First-principles data

[r²SCAN+rVV10] In2 S3 (P61, hexagonal), for T = 300 K: cubic-to-harmonic force ratio in percent at classical thermal displacements = 19, percentage of the inverse lifetime of heat-carrying phonons due to four-phonon collisions = 9, coherences' conductivity κC as a percentage of total lattice thermal conductivity = 8
[r2SCAN] Hf2 Ni1 Ru1 Sb2 (I-42d, tetragonal), for T = 300 K: cubic-to-harmonic force ratio in percent at classical thermal displacements = 12, percentage of the inverse lifetime of heat-carrying phonons due to four-phonon collisions = 3, coherences' conductivity κC as a percentage of total lattice thermal conductivity = 2